Compound & Case & Theory & Remark & Result \\
\hline
gaseous PPhCl2 & name: dichloro(phenyl)phosphine & binary-encounter-Bethe (BEB) theory on G0W0 levels//ωB97X-D3(BJ) & not checked against measurements & electron-impact ionization rate coefficient (Maxwellian electrons, kT = 2 eV) 6.8e-16 m³/s; electron-impact ionization rate coefficient (Maxwellian electrons, kT = 3 eV) 5.4e-15 m³/s; electron-impact ionization rate coefficient (Maxwellian electrons, kT = 5 eV) 3.4e-14 m³/s; electron-impact ionization rate coefficient (Maxwellian electrons, kT = 10 eV) 1.7e-13 m³/s \\
H-terminated Si₀.₅Ge₀.₅(100)-(2×1) with one H per dimer atom & etch step (*Ge)(*Si)(*SiH)GeH + H2O(g) → (*Si)(*SiH)GeH(OH) + *GeH (H2O breaking the Ge-Ge back bond), Ge site, starting neighbours H 1.54 Å, Si 2.40 Å, Si 2.46 Å, Ge 2.44 Å, the 2.44 Å bond breaks, 1.22 nm² surface cell & r2SCAN+rVV10 & one random arrangement of the alloy & Ge-O distance at the transition state (a bond that the reaction forms) 1.93 Å; Ge-H distance at the transition state (a bond that the reaction forms) 1.82 Å; O-H distance at the transition state (a bond that the reaction breaks) 1.19 Å; Ge-Ge distance at the transition state (a bond that the reaction breaks) 3.44 Å; lower bound on the transition state's imaginary frequency 674 cm-1 \\